Simulation summary

- BH3* → BH2* + H* step on rhodium(111) carrying 2.5 preadsorbed N,N'-dimethylacetamidinate (Me-amd) ligands per nm², 1.57 nm² cell, Me-amd: N,N'-dimethylacetamidinate: harmonic transition-state theory on rev-vdW-DF2 (remark: this method missed its lab check on clean surfaces' barriers) decadic logarithm of the forward rate coefficient in s⁻¹ at 200 °C 12.6, decadic logarithm of the forward rate coefficient in s⁻¹ at 300 °C 12.8, decadic logarithm of the forward rate coefficient in s⁻¹ at 400 °C 12.9, log10 k_b (s⁻¹ per site, unit coverages) at 300 °C 10.8
- decomposition of adsorbed Pt(CH3)2(CO)2 to adsorbed Pt(CH3)2(CO) and adsorbed CO on the Pt(111) surface: harmonic transition-state theory on RPBE//rev-vdW-DF2 decadic logarithm of the forward rate coefficient in s⁻¹ at 200 °C 12.3, decadic logarithm of the forward rate coefficient in s⁻¹ at 300 °C 12.5, decadic logarithm of the forward rate coefficient in s⁻¹ at 400 °C 12.6, log10 k_b (s⁻¹ per site, unit coverages) at 300 °C 9.2, log10 of the reactive sticking coefficient at 300 °C 0.0
- the reaction AlH(dmap)* → AlH* + dmap* on Al-terminated NiAl(100), dmap: 1-dimethylamino-2-propoxide: harmonic transition-state theory on optB88-vdW//rev-vdW-DF2 (remark: the same calculation in rev-vdW-DF2 missed its lab check on barriers) decadic logarithm of the forward rate coefficient in s⁻¹ at 200 °C 1.0, decadic logarithm of the forward rate coefficient in s⁻¹ at 300 °C 3.1, decadic logarithm of the forward rate coefficient in s⁻¹ at 400 °C 4.6, log10 k_b (s⁻¹ per site, unit coverages) at 300 °C 1.6
- reaction Hf(CH3)(NH3)Cp2* → Hf(CH3)(NH2)Cp2* + H* on Hf/N-terminated HfN(100): harmonic transition-state theory on rev-vdW-DF2 (remark: this method missed its lab check on barriers) decadic logarithm of the forward rate coefficient in s⁻¹ at 200 °C 8.7, decadic logarithm of the forward rate coefficient in s⁻¹ at 300 °C 9.5, decadic logarithm of the forward rate coefficient in s⁻¹ at 400 °C 10.1, log10 k_b (s⁻¹ per site, unit coverages) at 300 °C -9.7
- reaction SiCl4* → SiCl3* + Cl* on Si-terminated CoSi2(111) precovered with 9.0 Cl per nm², cell cross-section 1.12 nm^2: harmonic transition-state theory on optB88-vdW//rev-vdW-DF2 (remark: the same calculation in rev-vdW-DF2 missed its lab check on clean surfaces' barriers; the surface itself rearranges; the barrier may be too high, as the path starts above the reactants' lowest state; the saddle has no imaginary mode on a rigid slab; the layer rearranges into a higher form than its reference, and a lower one may exist; may include a further rebuilding of the surface; the saddle is mainly another motion than the bond's breaking; may be too fast, as any rise to the separated fragments isn't counted) decadic logarithm of the forward rate coefficient in s⁻¹ at 200 °C -19.2, decadic logarithm of the forward rate coefficient in s⁻¹ at 300 °C -13.8, decadic logarithm of the forward rate coefficient in s⁻¹ at 400 °C -9.9
- loss of one H atom from adsorbed CH3CH2CHC to the Ir(100) surface, leaving CH3CHCHC* and H*: harmonic transition-state theory on RPBE//rev-vdW-DF2 decadic logarithm of the forward rate coefficient in s⁻¹ at 200 °C 5.8, decadic logarithm of the forward rate coefficient in s⁻¹ at 300 °C 7.0, decadic logarithm of the forward rate coefficient in s⁻¹ at 400 °C 7.8, log10 k_b (s⁻¹ per site, unit coverages) at 300 °C 5.2
- the reaction Ni(tmeda)Cl2* → NiCl2* + tmeda* on Ni/Si-terminated NiSi(010) (axes b < a < c), tmeda: tetramethylethylenediamine: harmonic transition-state theory on r2SCAN+rVV10//rev-vdW-DF2 (remark: the same calculation in rev-vdW-DF2 missed its lab check on barriers; the surface itself rearranges; may be bound too weakly, as this method favours another spin; it probably has a faster way to split; further bonds break past the saddle) decadic logarithm of the forward rate coefficient in s⁻¹ at 200 °C 3.6, decadic logarithm of the forward rate coefficient in s⁻¹ at 300 °C 5.6, decadic logarithm of the forward rate coefficient in s⁻¹ at 400 °C 7.0, log10 k_b (s⁻¹ per site, unit coverages) at 300 °C 0.8, log10 of the reactive sticking coefficient at 300 °C 0.0
- the reaction (CH3)2NNH2* → CH3N(CH2)NH2* + H* on Ru(0001) precovered with 0.6 cymene per nm², 1.59 nm² cell, cymene: p-cymene: harmonic transition-state theory on r2SCAN+rVV10//rev-vdW-DF2 (remark: the same calculation in rev-vdW-DF2 missed its lab check on clean surfaces' barriers; may be too fast, as any rise to the separated fragments isn't counted) decadic logarithm of the forward rate coefficient in s⁻¹ at 200 °C 7.4, decadic logarithm of the forward rate coefficient in s⁻¹ at 300 °C 8.4, decadic logarithm of the forward rate coefficient in s⁻¹ at 400 °C 9.0
- reaction Ti(cyclo[CCHCHCHCH])(CH3)2(Cp)* → Ti(CH3)2(Cp)* + cyclo[CCHCHCHCH]* on Si/Ti-terminated C54-TiSi2(131) (axes a < b < c): harmonic transition-state theory on rev-vdW-DF2 (remark: this method missed its lab check on barriers; an adsorbate's ring lies on the surface, and has nearly left its metal) decadic logarithm of the forward rate coefficient in s⁻¹ at 200 °C 4.1, decadic logarithm of the forward rate coefficient in s⁻¹ at 300 °C 5.8, decadic logarithm of the forward rate coefficient in s⁻¹ at 400 °C 7.0
- the reaction MoH2(EtCp)2* → MoH2(EtCp)* + (EtCp)* on Mo(110) precovered with 9.1 CO per nm², 1.75 nm² cell: harmonic transition-state theory on rev-vdW-DF2 (remark: this method missed its lab check on clean surfaces' barriers; an adsorbate's ring lies on the surface, and has nearly left its metal; an adsorbed state may be short-lived; the barrier may be far too high, as the path may not begin at the reactant's lowest pose; the barrier may be far too high, as the top wasn't joined to the reactant; no saddle, as the path falls straight to the products; may be too fast, as any rise to the separated fragments isn't counted) decadic logarithm of the forward rate coefficient in s⁻¹ at 200 °C 1.6, decadic logarithm of the forward rate coefficient in s⁻¹ at 300 °C 3.4, decadic logarithm of the forward rate coefficient in s⁻¹ at 400 °C 4.7
- the reaction ZrCp2Cl2* + Si* → ZrCp2Cl* + SiCl* on Si-terminated ZrSi2(021) (axes c < a < b): harmonic transition-state theory on r2SCAN+rVV10//rev-vdW-DF2 (remark: the same calculation in rev-vdW-DF2 missed its lab check on barriers; the barrier may be far too high, as the path may not begin at the reactant's lowest pose) lg(k_f/s⁻¹) at 200 °C, site-normalised, unit coverages 4.7, lg(k_f/s⁻¹) at 300 °C, site-normalised, unit coverages 6.1, lg(k_f/s⁻¹) at 400 °C, site-normalised, unit coverages 7.0, log10 k_b (s⁻¹ per site, unit coverages) at 300 °C 5.8
- reaction Al(C2H5)(Cp)* → Al(C2H5)* + (Cp)* on Al-terminated D023-ZrAl3(110): harmonic transition-state theory on r2SCAN+rVV10//rev-vdW-DF2 (remark: the same calculation in rev-vdW-DF2 missed its lab check on barriers; no saddle, as the path falls straight to the products) decadic logarithm of the forward rate coefficient in s⁻¹ at 200 °C 13.0, decadic logarithm of the forward rate coefficient in s⁻¹ at 300 °C 13.1, decadic logarithm of the forward rate coefficient in s⁻¹ at 400 °C 13.1, log10 k_b (s⁻¹ per site, unit coverages) at 300 °C 9.5
- NH2_ads + O_ads → NH_ads + OH_ads on mixed Al/Cu-terminated θ-CuAl2(101): harmonic transition-state theory on rev-vdW-DF2 (remark: this method missed its lab check on barriers) lg(k_f/s⁻¹) at 200 °C, site-normalised, unit coverages -0.7, lg(k_f/s⁻¹) at 300 °C, site-normalised, unit coverages 1.6, lg(k_f/s⁻¹) at 400 °C, site-normalised, unit coverages 3.2, log10 k_b (s⁻¹ per site, unit coverages) at 300 °C 7.5
- fragmentation of surface-bound SiH3CH3 into CH3 and SiH3 adsorbates on Si-terminated NbSi2(10-12) after preadsorption of 9.1 × 10¹⁴ Cl atoms/cm², cell cross-section 1.53 nm^2: harmonic transition-state theory on RPBE//rev-vdW-DF2 (remark: the surface itself rearranges; an adsorbed state may be short-lived; the layer has a lower arrangement that the search missed; the layer rearranges into a lower form than its reference; the search may have missed a lower arrangement of the layer; may include a further rebuilding of the surface; only an estimate, as no saddle converged; the reactant is unbound in this method, so this means little) decadic logarithm of the forward rate coefficient in s⁻¹ at 200 °C -12.1, decadic logarithm of the forward rate coefficient in s⁻¹ at 300 °C -8.3, decadic logarithm of the forward rate coefficient in s⁻¹ at 400 °C -5.7
- surface reaction MoI4* → MoI3* + I* on silicon-terminated tetragonal MoSi2(112) precovered with 6.5 CH3/nm², cell cross-section 1.24 nm^2: harmonic transition-state theory on r2SCAN+rVV10//rev-vdW-DF2 (remark: the same calculation in rev-vdW-DF2 missed its lab check on clean surfaces' barriers; the surface itself rearranges; the layer has a lower arrangement that the search missed; the barrier may be far too high, as the path may not begin at the reactant's lowest pose; the layer rearranges into a higher form than its reference, and a lower one may exist; close to its periodic image, so may depend on the cell's size; may include a further rebuilding of the surface; getting through the layer probably has a higher barrier; may be too fast, as any rise to the separated fragments isn't counted) decadic logarithm of the forward rate coefficient in s⁻¹ at 200 °C -1.3, decadic logarithm of the forward rate coefficient in s⁻¹ at 300 °C 0.8, decadic logarithm of the forward rate coefficient in s⁻¹ at 400 °C 2.3
- reaction Ru(Me-amd)2* → Ru(Me-amd)* + Me-amd* on Al/Ru-terminated RuAl(110), Me-amd: N,N'-dimethylacetamidinate: harmonic transition-state theory on rev-vdW-DF2 (remark: this method missed its lab check on barriers; the barrier may be far too high, as the path may not begin at the reactant's lowest pose) decadic logarithm of the forward rate coefficient in s⁻¹ at 200 °C -5.9, decadic logarithm of the forward rate coefficient in s⁻¹ at 300 °C -2.5, decadic logarithm of the forward rate coefficient in s⁻¹ at 400 °C 0.0, log10 k_b (s⁻¹ per site, unit coverages) at 300 °C -1.5